A C atom (bonded to O and 2 C; one of 2 alike) of intact adsorbed acetylacetone (enol) on hydroxyl-covered m-HfO2(-111) with terminal OH at 2.3/nm², bridging OH at 2.3/nm² and H2O at 2.3/nm² (surface coverage 0.76 nm⁻²) was studied in r2SCAN ΔSCF on r2SCAN+rVV10 geometries (remark: not checked against measurements; at best metastable, as a reacted form is lower), where its initial-state part of the C 1s shift (relative to C bonded to O and 2 C in gaseous Hacac, C-O 1.25 Å, C-C 1.43 to 1.50 Å) equals 1.36 eV.